Simulation summary

Crystal & Space group & Method & Result \\
\hline
BeTe & F-43m & r2SCAN with spin-orbit coupling & spin-orbit split-off energy Δ_SO (r2SCAN) 0.928 eV; spin splitting at the top of the valence band with the r2SCAN meta-GGA 0.000 meV; CBM spin splitting (r2SCAN) 0.000 meV; r2SCAN k-linear spin-splitting coefficient at the CBM 0.01 eV Å; proportion of Rashba-type spin texture at the CB edge calculated with r²SCAN 0.00 % \\
In3As2P & P3m1 & r2SCAN with spin-orbit coupling & spin-orbit split-off energy Δ_SO (r2SCAN) 0.278 eV; spin splitting at the top of the valence band with the r2SCAN meta-GGA 0.000 meV; r²SCAN linear spin-splitting constant α_VBM 0.02 eV Å; Rashba character of the spin texture around the valence band maximum in r²SCAN 0.00 %; CBM spin splitting (r2SCAN) 0.000 meV \\